Q: What does HSE give for P substituting for O (4-fold site) in CaGeO<sub>3</sub> perovskite in #62 (substituted fraction x = 1/24)?
A: The computed largest spacing between adjacent energy levels near the Fermi level is 2.196 eV, the computed E<sub>gap</sub> (HOMO-LUMO) is 2.196 eV, the net magnetic moment of the simulation cell (spin only) is 1 μ_B and the largest local magnetic moment (spin contribution) is 0.430 μ_B.